First-principles data

| compound | symmetry | method | distance to the next valence band [eV] |
|---|---|---|---|
| rhombohedral strontium orthoborate | R-3c | r²SCAN | 0.00 |
| Li10N3At | P-6m2 | r²SCAN | 0.19 |